DFT results

formula & symmetry & functional & result \\
\hline
Rb2Mg3NpF12 & R-3m & r2SCAN+U & distance between the nearest magnesium and fluorine atoms 1.94 Å; distance between the nearest neptunium and fluorine atoms 2.25 Å; distance between the nearest rubidium and fluorine atoms 2.81 Å \\
K2Fe2Br7 & P-1 & r2SCAN+U+rVV10 & distance between the nearest iron and bromine atoms 2.34 Å; distance between the nearest potassium and bromine atoms 3.22 Å \\
Gd2ZnGa3 & Cm & r2SCAN & distance between the nearest zinc and gallium atoms 2.53 Å; shortest Ga–Ga bond length 2.58 Å; distance between the nearest gadolinium and gallium atoms 3.05 Å \\
Ti7As2S2 & Imm2 & r2SCAN & distance between the nearest titanium and sulfur atoms 2.41 Å; distance between the nearest titanium and arsenic atoms 2.55 Å \\
YAgSi & Pnma & r2SCAN & distance between the nearest silver and silicon atoms 2.64 Å; distance between the nearest yttrium and silicon atoms 2.95 Å \\
C5H11CuNO7S & P2_1 & r2SCAN+rVV10 & distance between the nearest hydrogen and oxygen atoms 0.98 Å; distance between the nearest nitrogen and hydrogen atoms 1.03 Å; distance between the nearest hydrogen and carbon atoms 1.09 Å; distance between the nearest carbon and oxygen atoms 1.24 Å; distance between the nearest carbon and sulfur atoms 1.81 Å; distance between the nearest copper and oxygen atoms 1.95 Å \\
C10H12N4O5 & P-1 & r2SCAN+rVV10 & distance between the nearest hydrogen and oxygen atoms 0.97 Å; distance between the nearest hydrogen and nitrogen atoms 1.04 Å; distance between the nearest carbon and hydrogen atoms 1.07 Å; distance between the nearest carbon and oxygen atoms 1.25 Å; distance between the nearest carbon and nitrogen atoms 1.33 Å \\
Cs2Co3RhF12 & C2/m & r2SCAN+U & distance between the nearest cobalt and fluorine atoms 1.95 Å; distance between the nearest rhodium and fluorine atoms 1.97 Å; distance between the nearest cesium and fluorine atoms 3.13 Å \\
HfTiPdCu & P4mm & r2SCAN & distance between the nearest palladium and copper atoms 2.68 Å; distance between the nearest titanium and palladium atoms 2.68 Å; distance between the nearest hafnium and copper atoms 2.74 Å \\
InSnSb & P3m1 & r2SCAN+rVV10 & distance between the nearest tin and antimony atoms 2.97 Å; distance between the nearest indium and antimony atoms 3.08 Å \\
Sc6FeGe2 & P-62m & r2SCAN & distance between the nearest scandium and iron atoms 2.67 Å; distance between the nearest scandium and germanium atoms 2.81 Å \\
MgPdInSn & P3m1 & r2SCAN & distance between the nearest palladium and indium atoms 2.67 Å; distance between the nearest magnesium and palladium atoms 2.69 Å; distance between the nearest palladium and tin atoms 2.76 Å \\
TiV2B & Cmcm & r2SCAN & distance between the nearest vanadium and boron atoms 2.23 Å; distance between the nearest titanium and boron atoms 2.44 Å \\
Fe4Pd5Pt2 & C2/m & r2SCAN & shortest Fe–Fe bond length 2.50 Å; distance between the nearest iron and platinum atoms 2.58 Å; distance between the nearest iron and palladium atoms 2.61 Å \\
MgTi4GaN2 & P-6m2 & r2SCAN & distance between the nearest titanium and nitrogen atoms 2.07 Å; distance between the nearest titanium and gallium atoms 2.77 Å; shortest Mg–Mg bond length 3.02 Å \\
Sr4ZnGa2 & I4/mmm & r2SCAN & distance between the nearest strontium and gallium atoms 3.36 Å; distance between the nearest strontium and zinc atoms 3.36 Å \\
Pt2Ge3 & R-3c & r2SCAN & distance between the nearest platinum and germanium atoms 2.46 Å \\
Ca2RhO4 & I4_1/acd & r2SCAN & distance between the nearest rhodium and oxygen atoms 1.94 Å; distance between the nearest calcium and oxygen atoms 2.27 Å \\
K4RaCl6 & Cmcm & r2SCAN+rVV10 & distance between the nearest potassium and chlorine atoms 2.97 Å; distance between the nearest radium and chlorine atoms 3.11 Å \\
KTlPaCl6 & P-31c & r2SCAN+rVV10 & distance between the nearest protactinium and chlorine atoms 2.65 Å; distance between the nearest potassium and chlorine atoms 3.11 Å; distance between the nearest thallium and chlorine atoms 3.17 Å \\
Tl5At2F3 & C2/m & r2SCAN+rVV10 & distance between the nearest thallium and fluorine atoms 2.39 Å; distance between the nearest thallium and astatine atoms 3.53 Å \\
Au3Ga & Cmcm & r2SCAN & distance between the nearest gold and gallium atoms 2.66 Å \\
C7H5BrN2 & P2_1/c & r2SCAN+rVV10 & distance between the nearest hydrogen and nitrogen atoms 1.03 Å; distance between the nearest carbon and hydrogen atoms 1.08 Å; distance between the nearest carbon and nitrogen atoms 1.33 Å; shortest C–C bond length 1.37 Å; distance between the nearest carbon and bromine atoms 1.90 Å \\
Bi4Cu4S9 & Pnma & r2SCAN & shortest S–S bond length 2.14 Å; distance between the nearest copper and sulfur atoms 2.22 Å; distance between the nearest bismuth and sulfur atoms 2.58 Å \\
CrSn(SO4)2 & C2/m & r2SCAN+U & distance between the nearest sulfur and oxygen atoms 1.44 Å; distance between the nearest chromium and oxygen atoms 2.09 Å; distance between the nearest tin and oxygen atoms 2.56 Å \\
BaLa3Ag4 & P4/mmm & r2SCAN & distance between the nearest lanthanum and silver atoms 3.26 Å; distance between the nearest barium and silver atoms 3.45 Å \\
TiV2Al & F-43m & r2SCAN & distance between the nearest titanium and aluminum atoms 2.70 Å; distance between the nearest titanium and vanadium atoms 2.70 Å; shortest V–V bond length 2.70 Å \\
GdI4 & C2/m & r2SCAN+rVV10 & shortest I–I bond length 2.67 Å; distance between the nearest gadolinium and iodine atoms 3.04 Å \\
Pd8AgSn2 & Immm & r2SCAN & distance between the nearest palladium and tin atoms 2.69 Å; distance between the nearest palladium and silver atoms 2.75 Å \\
BaPt2SnSb & P4/nmm & r2SCAN & distance between the nearest platinum and antimony atoms 2.71 Å; distance between the nearest platinum and tin atoms 2.72 Å; distance between the nearest barium and platinum atoms 3.55 Å \\
D022 Mn3Ge & - & r2SCAN & distance between the nearest manganese and germanium atoms 2.62 Å; shortest Mn–Mn bond length 2.62 Å \\
SrHfF6 & Fm-3m & r2SCAN & distance between the nearest hafnium and fluorine atoms 2.00 Å; distance between the nearest strontium and fluorine atoms 2.42 Å \\